DFT results

DFT-PBEsol predicts that NbCu2Al3 (P4/mmm) (remark: without LO-TO splitting) has a highest-frequency Γ mode without LO–TO splitting of 332 cm⁻¹. SevenNet-0 (machine-learned potential) gives MgCdO2 (R3m) (remark: without LO-TO splitting) a highest-frequency Γ mode without LO–TO splitting of 512 cm⁻¹. DFT-r2SCAN gives A15 Ta3Au ((001) in-plane biaxial strain of -0.5%) (remark: without LO-TO splitting) a highest-frequency Γ mode without LO–TO splitting of 225 cm⁻¹. DFT-HSE06 predicts that La2PSb (P4/mmm) (on the lattice of La2AsSb) (remark: without LO-TO splitting) has a highest-frequency Γ mode without LO–TO splitting of 155 cm⁻¹.